First-principles data

| compound | symmetry | case | method | Ru displacement from the ideal lattice site [angstrom] |
|---|---|---|---|---|
| zinc blende aluminum phosphide | F-43m, no. 216 | substitutional Ru impurity at the Al site, in the q = +1 charge state | r²SCAN | 0.01 |